First-principles data

Formula; Symmetry; Theory; Remark; Result; measured
purple plague (AuAl₂); Fm3̄m; r2SCAN; metallic, and in good metals electrons carry most of the heat; "electronic thermal conductivity by Wiedemann Franz at 300 K 120 W/(m K); bulk over shear modulus 2.80; longitudinal sound speed 4.79 km/s; transverse sound speed 2.36 km/s; mean sound speed 2.65 km/s; Debye temperature 300 K; minimum lattice thermal conductivity 0.77 W/(m K)"; Debye temperature = 297 K (CaF2 type, calorimetric, from 1.4-4.2 K heat capacity, low-temperature calorimetry)
BaCu₂Bi₂; P4/nmm; r2SCAN+rVV10; -; volume 25 Å³/atom; -
Ti₅IrZn₄; P4/mmm; r2SCAN; elastically unstable; density 7.61 g/cm³; -
La2ScGa; P21/m; r2SCAN; -; resistivity times mean free path along worst axis 59.0 ×10⁻¹⁶ Ω m²; -